DFT results

Formula & Case & Theory & Closest nonbonded contact between adsorbate N and surface Zn [Å] & Largest change in nitrogen-oxygen bond length on adsorption [Å] & Largest change in N–N bond distance upon adsorption [Å] \\
\hline
N₂O adsorbate on hydroxylated hexagonal wurtzite ZnO(101̄0) with surface densities of 3.0 nm⁻² terminal OH, 3.0 nm⁻² bridging OH and 3.0 nm⁻² H₂O & molecular adsorption, coverage 0.75 nm⁻² & r²SCAN+rVV10 & 3.32 & -0.003 & 0.000 \\